At the DFT-HSE06 level, MoNpBa2O6 (I4/m, tetragonal) shows a theoretical least direct gap of 1.53 eV. According to DFT-HSE06, CeRb2Br6 (P21/c, monoclinic) has a theoretical least direct gap of 2.73 eV, a theoretical band gap with spin-orbit coupling of 2.50 eV and a theoretical least direct gap with spin-orbit coupling of 2.50 eV. At the DFT-HSE06 level, Y2H2IBr3 (P3m1, trigonal) shows a theoretical least direct gap of 4.11 eV, a theoretical band gap with spin-orbit coupling of 3.72 eV and a theoretical least direct gap with spin-orbit coupling of 3.76 eV. At the DFT-HSE06 level, K3TcO2(CN)4 (P-1) shows a theoretical least direct gap of 3.90 eV and a theoretical band gap with spin-orbit coupling of 3.88 eV. At the DFT-HSE06 level, Ge3As4 (P-43m) shows a theoretical least direct gap of 0.72 eV and a theoretical band gap with spin-orbit coupling of 0.62 eV. At the DFT-HSE06 level, LaI2F (P63/mmc, hexagonal) shows a theoretical least direct gap of 3.70 eV, a theoretical band gap with spin-orbit coupling of 3.33 eV and a theoretical least direct gap with spin-orbit coupling of 3.33 eV. According to DFT-HSE06, ordered Cs0.2Rb0.8I (R-3m, rhombohedral) has a theoretical least direct gap of 4.92 eV, a theoretical band gap with spin-orbit coupling of 4.58 eV and a theoretical least direct gap with spin-orbit coupling of 4.58 eV. According to DFT-HSE06, Ba2Ge5N8 (Pmn21, orthorhombic) has a theoretical least direct gap of 3.39 eV and a theoretical band gap with spin-orbit coupling of 3.39 eV.